DFT results

* c-diindium trioxide, Ti-for-In substitution next to an In monovacancy, charge -1, spin 1/2, on the In site with 6 O at a mean 2.18 Å and the In site with 6 O at a mean 2.19 Å, about C1 symmetry, nucleus: In with 6 O at 2.13 to 2.23 Å, 4.7 Å from the atom with the most spin: DD-PBE0 on HSE06 geometries (remark: this charge is never the stable one; the isotropic part lacks core polarization) ¹¹⁵In isotropic hyperfine constant -19.1 MHz, axial component of the ¹¹⁵In hyperfine tensor, (A∥ − a_iso)/2 0.99 MHz
* indium gallium zinc oxide (P2/m), N-for-O substitution next to an In monovacancy, Ga and Zn ordered in rows, charge 0, spin 1, on the In site with 6 O at a mean 2.19 Å and the O site with 1 Ga and 3 In at a mean 2.15 Å, about C1 symmetry, nucleus: In with 5 O at 2.10 to 2.24 Å and 1 N at 2.36 Å, 2.36 Å from the atom with the most spin: PBEsol on HSE06 geometries (remark: the isotropic part lacks core polarization) ¹¹⁵In isotropic hyperfine constant 219 MHz, axial component of the ¹¹⁵In hyperfine tensor, (A∥ − a_iso)/2 14.2 MHz